crystal & space group & method & result & experiment \\
\hline
AlLu$_{3}$O$_{6}$ & R$\bar{3}$ & DFT-HSE06 & computed minimum vertical gap between the valence and conduction bands 6.31 eV & - \\
SiF4 & I-43m & HSE06+D3 & computed minimum vertical gap between the valence and conduction bands 10.91 eV; ρ 2.17 g cm⁻³ & density 2.18 g/cm³ \\